crystal  symmetry  system  method  remark  result
amorphous GaZnO_x (Ga/Zn = 2/1)  -  Ga atom (bonded to 4 O; to 5 O without the defect; 2.21 Å from the defect) at an O vacancy holding two H (charge 0; as two H on metals; the missing O was bonded to 3 Ga; nearest metals Ga at 1.6 Å, Ga at 2.2 Å, Ga at 3.1 Å, Zn at 3.2 Å and Ga at 3.3 Å)  r2SCAN  not checked against measurements; a learned potential made the glass; with the core hole its sign may differ  Ga 1s XPS binding energy shift (initial-state approximation) referenced to the mean of all Ga sites in the defect-free film 0.34 eV; Ga 1s binding energy shift without final-state effects, relative to the same atom in the absence of the defect 0.36 eV
(110)-cut slab of B1-ZnO (Fm-3m) with 12 cationic layers and vacuum on both sides  -  bare  r2SCAN+rVV10  not checked against measurements; the k-mesh can miss a band edge  bulk-referenced electron affinity (average of the two surfaces) 4.10 eV
aqueous cleavage of the Si-P bond of SiH2(OH)-PH2 (a cluster model of phosphorus-doped silicon) by HF  -  3 further explicit waters, etchant at 1 mol/L, associative path  LC-ωPBE-D3(BJ)/SMD//B3LYP-D4  this method missed its lab check  free energy of the pre-reaction complex with respect to the isolated reactants at 25 °C 23.7 kJ mol⁻¹; free energy of activation from the separated reactants to the first transition state at 25 °C (Si–F bond formation with 2 hydrogen transfers) 52.4 kJ mol⁻¹; ΔG(INT) vs. separated reactants (adduct, 25 °C) 54.2 kJ mol⁻¹; ΔG(separated reactants → product complex) at 25 °C -60.4 kJ mol⁻¹
formation of NiCl2* and CH3N(CH2)CH2CH2N(CH3)CH3* from Ni(CH3N(CH2)CH2CH2N(CH3)CH3)Cl2* on NiAl(110) terminated by both Al and Ni atoms  -  -  harmonic transition-state theory on optB88-vdW//rev-vdW-DF2  the same calculation in rev-vdW-DF2 missed its lab check on barriers; the barrier may be far too high, as the path may not begin at the reactant's lowest pose  log10 kf(200 °C) in s⁻¹ 5.5; log10 kf(300 °C) in s⁻¹ 6.6; log10 kf(400 °C) in s⁻¹ 7.4; log10(k_rev/s⁻¹) at 300 °C, per site at unit coverages 5.1
elementary step SiClI3* → SiI3* + Cl* at the Ni/Si-terminated (111) surface of NiSi  -  -  harmonic transition-state theory on r2SCAN+rVV10//rev-vdW-DF2  the same calculation in rev-vdW-DF2 missed its lab check on barriers; the path may rise further; a lower path, on which other bonds change too, may exist; only an estimate, as no saddle converged  log10 kf(200 °C) in s⁻¹ 8.0; log10 kf(300 °C) in s⁻¹ 8.8; log10 kf(400 °C) in s⁻¹ 9.4; log10(k_rev/s⁻¹) at 300 °C, per site at unit coverages -8.2; log₁₀ of the surface reaction probability per collision from the gas phase at 300 °C -1.9
H-covered Si(111)  -  reaction Si3H8(g) + H* → SiH3* + Si2H6(g) (exchange with a surface group; the molecule's Si atom gives one of its own H atoms to the leaving group, and takes the surface's) at a surface Si atom, 1.15 nm² cell  ωB97M-V//r2SCAN+rVV10 with a CCSD(T) cluster correction  not checked against measurements; a higher saddle may lie on the way  ΔE‡ (from the adsorbed state) 1.90 eV; transition state energy with respect to the isolated reactants 1.51 eV; reverse barrier from the adsorbed products 2.13 eV; overall energy barrier including desorption (largest rise from any state to a later one) 1.90 eV
wurtzite AlN with Ca on 4.17% of the cation sites and Ta on 2.08% of the cation sites  -  stress-free, one quasi-random Al45Ca2TaN48 cell  r2SCAN+rVV10  -  mean Z* of Al normal to the c axis 2.55 e; mean Z*zz of Al (z ∥ c) 2.71 e; mean Z* of Ca normal to the c axis 2.15 e; mean Z*zz of Ca (z ∥ c) 2.21 e; mean Z* of Ta normal to the c axis 3.70 e; mean Z*zz of Ta (z ∥ c) 4.40 e
gas-phase dissociation InHEt2 → InEt2 + H  -  -  B2GP-PLYP-D3(BJ)//ωB97X-D3(BJ)  not checked against measurements  BDE at 0 K 2.88 eV
Ir(C2H4) adsorbed on I-precovered Ir(111) with 3.9 I atoms per nm²  -  1.03 nm² cell  rev-vdW-DF2  -  nearest-neighbour distance from adsorbate Ir to surface Ir 2.50 angstrom; max. Ir-C bond length (adsorbate) 2.14 angstrom; C-H bond length of the adsorbed species 1.09 angstrom; carbon–carbon bond length in the adsorbate 1.43 angstrom
amorphous InGaO_x (In/Ga = 1/2)  -  O atom (bonded to 2 In and 2 Ga; to 2 In and 1 Ga without the defect; 3.99 Å from the defect) at an O vacancy holding two H (charge +2; as one H on metal and a hydroxyl; the missing O was bonded to 1 In and 2 Ga; nearest metals Ga at 1.8 Å, In at 2.1 Å, Ga at 2.2 Å, In at 3.3 Å and Ga at 3.6 Å)  r2SCAN  not checked against measurements; a learned potential made the glass; the structure isn't a minimum in HSE06; without the cell's charged background, about 0.2 eV higher per unit of positive charge; with the core hole its sign may differ  O 1s XPS binding energy shift (initial-state approximation) referenced to the mean of all O sites in the defect-free film -0.13 eV; O 1s binding energy shift without final-state effects, relative to the same atom in the absence of the defect 0.99 eV
HfZrO4  #65  C substituting for O, on the 4g site with 1 Hf + 2 Zr neighbours at a mean 2.10 Å  r2SCAN  -  shortest C–O separation, defect charge +3 1.39 angstrom; Δr(C) from the lattice site, q = +3 1.46 angstrom
InGaZnO4  #10  Zn on the Ga site, Ga and Zn ordered in rows, charge 0, spin 1/2, about Cs symmetry, nucleus: O with 3 Zn at 1.98 to 1.99 Å and 1 Ga at 2.00 Å, 2.62 Å from the atom with the most spin  PBEsol on HSE06 geometries  -  ¹⁷O A_iso -3.84 MHz; electron–nuclear dipolar coupling constant T for ¹⁷O (A∥ = A_iso + 2T) -13.4 MHz; ¹⁷O quadrupole coupling constant -1.84 MHz; net spin within the atom's Voronoi cell 0.081 electrons
N2 adsorbed on Si-terminated Mo5Si3(110)  -  -  detailed balance with unit sticking on optB88-vdW//rev-vdW-DF2  the same calculation in rev-vdW-DF2 missed its lab check on binding energies  desorption rate constant at 200 °C, log10(k/s⁻¹) 10.8; desorption rate constant at 300 °C, log10(k/s⁻¹) 11.6; desorption rate constant at 400 °C, log10(k/s⁻¹) 12.1
monoclinic ZrO2  P21/c  Ge on Zr's site, net spin 1 μB at charge -1 and 0 μB at charge -2  HSE06  one charge is never the lowest (negative U); such energies were too low in their lab check  photon energy of vertical emission on electron capture at charge -1, if radiative 0.68 eV; vertical optical ionization energy, electron to the conduction band, initial charge state -2 2.95 eV
polar orthorhombic HfO2  #29  Hf vacancy, charge -3, spin 1/2, about C1 symmetry, nucleus: O with 4 Hf at 2.16 to 2.27 Å and 1 O at 2.20 Å, 2.2 Å from the atom with the most spin  r2SCAN on HSE06 geometries  this charge is never the stable one; the electron may be partly the host's own  ¹⁷O quadrupole coupling constant -2.62 MHz; net spin within the atom's Voronoi cell 0.187 electrons
SiOₓ glass (x = 1.5, simulated as Si44O66)  -  reaction Si-O + HF → Si-F + H-O of one molecule with one Si-O bond, mean over 3 typical bonds  r2SCAN+rVV10  barely checked against measurements; the glass is a bond-switching model; probably about 0.2 eV too low, to judge by coupled cluster on molecules  ETS (vs. free gas + empty glass) 1.00 eV; activation energy relative to the molecule's lowest-energy state next to the bond 1.51 eV
layer of (001)-oriented m-HfO2 with an amorphous SiO2 underlayer  -  Si atom (bonded to 1 H at 1.48 Å and 4 O at 1.69 to 1.79 Å; bonded to the added H; 4.3 Å into the amorphous SiO2 from the interface) at interstitial H (charge -1; 5.2 Å into the amorphous SiO2 from the interface) in a stack  PBEsol ΔSCF on HSE06 geometries  atoms' shifts narrowly missed their lab check; one small model of the interface; the frozen core made Si's shifts 12% too large in test molecules  Si 2p binding energy shift with respect to the same atom without the defect -1.91 eV; Si 2p core-level shift in the initial-state approximation, with respect to the same atom in the absence of the defect -1.69 eV; Si 2p chemical shift due to final-state effects, relative to the same atom in the defect-free system -0.22 eV
hydrogenated amorphous silicon carbonitride (SiCN:H) with 21% H (modelled as Si46N32C26H28)  -  reaction Si-C + HF → Si-F + H-C of one molecule with one Si-C bond, at one 1.91 Å bond picked as typical, with the attacked Si bonded to 2 N and 2 C, and the leaving C to 4 Si at angles of 98°, 118° and 137° to the bond  r2SCAN+rVV10  the glass is a bond-switching model; this glass's gap and easiest reactions may be those of defects  ZPE(pre-reaction complex) − ZPE(free molecule) − ZPE(empty glass) 0.06 eV; transition-state ΔZPE with respect to the free molecule and the bare glass -0.02 eV
the aqueous cleavage of the Si-O bond of Si(OH)3-OZr(OH)3 (a cluster model of a silicate of Zr) by OH⁻  -  3 further explicit waters, etchant at 1 mol/L, associative path  r2SCAN-D4/SMD//B3LYP-D4  this method missed its lab check; the change with temperature is unreliable; the metal has fewer neighbors than in many solids, so may react far more easily than its film; the metal may hold too few waters; forms with a further bridge, which can be much lower, were left out  log₁₀(k_TST/s⁻¹) per bond (80 °C, [etchant] = 1 M) 1.0
gaseous BiI  -  name: bismuth monoiodide  PBE0-D3(BJ)//ωB97X-D3(BJ)  not checked against measurements  vertical ionization potential 7.79 eV; adiabatic ionization energy 7.81 eV
the aqueous reaction H2O + H10OSi5 (SMILES O[SiH]1[SiH2][SiH2][SiH2][SiH2]1) → SiH(OH)2(SiH2SiH2SiH2SiH3)  -  undissociated molecules at 1 mol/L in pure water, no explicit solvent  PBE0-D3(BJ)/SMD//B3LYP-D4  checked against only a few measurements  reaction Gibbs energy ΔrG at 25 °C -69.9 kJ mol⁻¹
a single Cu adatom on Ta(110)  -  -  transition-state theory on PBEsol with r2SCAN+rVV10's prefactor  the same calculation in r2SCAN+rVV10 missed its lab check on barriers  rate constant k_hop(25 °C) per path, easiest direction 2e+06 s⁻¹; rate constant k_hop(100 °C) per path, easiest direction 2.9e+07 s⁻¹; rate constant k_hop(250 °C) per path, easiest direction 6.1e+08 s⁻¹; rate constant k_hop(400 °C) per path, easiest direction 3.3e+09 s⁻¹
amorphous indium gallium zinc oxide with an atomic ratio of In:Ga:Zn = 4:2:3  -  Zn atom (bonded to 5 O; to 4 O without the defect; 2.02 Å from the defect) at an O vacancy (charge +2; the missing O was bonded to 2 In and 1 Zn; nearest metals Zn at 2.0 Å, In at 2.4 Å, In at 2.6 Å, In at 3.1 Å and Zn at 3.1 Å)  LAK on r2SCAN geometries  such values missed their lab check; a learned potential made the glass  zinc-67 quadrupolar coupling C_Q 24.2 MHz
Mg2Ni3Si Laves phase  -  r2SCAN structure  r2SCAN + Boltzmann transport with a constant mean free path  this method missed its lab check; so anisotropic that a polycrystal's value can lie far from the mean  single-band carrier concentration at 295 K from the absolute value of the mean RH 1.55 ×10²² cm⁻³; Hall-effect mobility at 295 K per nm of carrier mean free path 2.48 cm² V⁻¹ s⁻¹
chain-C6 adsorbed on Al/Co-terminated CoAl(110)  -  chain-C6: a chain of bare carbon atoms  RPBE//rev-vdW-DF2  the same calculation in rev-vdW-DF2 missed its lab check  formation energy with CH4(g) and H2(g) as reference states 11.52 eV
the gas-phase dissociative ionization e⁻ + SiOFBr → SiOF⁺ + Br + 2 e⁻  -  -  r2SCAN-D4//ωB97X-D3(BJ)  not checked against measurements  0 K thermochemical limit for the reaction 13.86 eV
gaseous IrCl(CO)2  -  name: dicarbonylchloroiridium  binary-encounter-Bethe (BEB) theory on Hartree-Fock orbitals with an ωB97M-V threshold  not checked against measurements; Hartree-Fock's electronic state may differ from DFT's  total ionisation cross section σ_ion for 70 eV electrons 12.9 Å²; total ionisation cross section σ_ion for 100 eV electrons 13.0 Å²; total ionisation cross section σ_ion for 200 eV electrons 10.8 Å²; total ionisation cross section σ_ion for 500 eV electrons 6.57 Å²; total ionisation cross section σ_ion for 1000 eV electrons 4.05 Å²
antipolar orthorhombic (Pbca) HfO2 with La on 3.12% of the cation sites and F on 1.56% of the anion sites  -  stress-free, one quasi-random Hf31LaO63F cell  r2SCAN+rVV10  not checked against measurements  shortest cell edge in the pseudocubic setting 5.017 angstrom; median of the three pseudocubic lattice parameters 5.071 angstrom; pseudocubic long-axis length 5.234 angstrom
clean Mo(110) surface  -  HfCl4 adsorbed on a full inhibitor layer of butylphosphonic acid (bound by BuPO3H2 → PC4H10O3* + ½ H2; 5.9 per nm²), 1.54 nm² cell, gas at 10 Pa  transition-state theory on rev-vdW-DF2//r2SCAN+rVV10  not checked against measurements; with estimated vibrations  log10 of the equilibrium site occupancy (fraction of sites) by the intact molecule at 250 °C, neglecting reactions -10.4
self-trapped holes (a peroxide at charge +2) in amorphous In-Ga oxide (In:Ga = 1:1)  -  on atoms within a few Å of an O site at the top of the valence band, originally bonded to Ga at 1.82 Å, Ga at 1.88 Å, In at 2.26 Å  HSE06  a learned potential made the glass; not checked against measurements, and a related check on crystals missed; one site in one model  Ec − ε(2+/0) 1.87 eV; ε(2+/0) − Ev 0.93 eV
a-Si3N4 surface bearing 4.3 NH2 groups and 4.3 NH groups per nm²  -  reaction C7H5O2* + H* → PhCOOH at a full inhibitor layer of benzoic acid (bound by PhCOOH + NH2* → C7H5O2* + NH3; 4.3 per nm²), 1.16 nm² cell  rev-vdW-DF2//r2SCAN+rVV10  r2SCAN+rVV10 missed its lab check on layers' densities and losses; its edge-sharing tetrahedra may be unusually reactive; one patch of a glass that a learned potential made; other bonds change too; the slab has a lower form  E_rxn, adsorbed final state 2.20 eV; E_rxn, separated final state 3.15 eV; desorption energy E_des of the gas-phase product 0.95 eV
SiHCl3 + Al(CH3)3 → SiHCl2CH3 + Al(CH3)2Cl (gas-phase ligand exchange)  -  -  ωB97M-V//ωB97X-D3(BJ)  not checked against measurements  enthalpy of reaction at 298 K -93.6 kJ mol⁻¹; molar Gibbs energy change on reaction at 100 °C and a pressure of 1 bar -98.0 kJ mol⁻¹; molar Gibbs energy change on reaction at 200 °C and a pressure of 1 bar -99.5 kJ mol⁻¹; molar Gibbs energy change on reaction at 300 °C and a pressure of 1 bar -101.0 kJ mol⁻¹; molar Gibbs energy change on reaction at 400 °C and a pressure of 1 bar -102.5 kJ mol⁻¹